CH3CH(CH3)OH* → CH3CH(CH2)OH* + H* step on the (0001) facet of Ru precovered with 0.6 p-cymene per nm², 1.59 nm² cell, cymene: p-cymene by RPBE//rev-vdW-DF2 (remark: the clean surface's cell may differ in width) => change in transition-state energy from the clean surface, with both energies relative to the gas 0.26 eV
reaction MoCp2Cl2* → Mo(cyclo[CCHCHCHCH])CpCl2* + H* on Mo(110) precovered with 9.1 CO per nm², surface cell area 1.75 nm² by rev-vdW-DF2 (remark: this method missed its lab check on clean surfaces' barriers; it binds differently on the clean surface) => change in transition-state energy from the clean surface, with both energies relative to the gas 1.45 eV
the reaction Rh(acac)(cod)* → Rh(CH3C(O)CHC(CH2)O)(cod)* + H* on Rh(211) precovered with 11.2 B per nm², 1.78 nm² cell, acac: acetylacetonate, cod: 1,5-cyclooctadiene by rev-vdW-DF2 (remark: this method missed its lab check on clean surfaces' barriers; the surface itself rearranges; the clean surface was searched harder than the layer; it binds differently on the clean surface) => change in transition-state energy from the clean surface, with both energies relative to the gas 0.65 eV